| formula | method | distance to the closest Au atom at the foot of the step [Å] | Bader net atomic charge at the bottom of the step [e] | Hirshfeld local magnetic moment magnitude at the bottom of the step [μB] |
|---|---|---|---|---|
| single Pd adatom at a close-packed step on vicinal Au(100) | r²SCAN+rVV10 | 2.65 | 0.06 | 0.00 |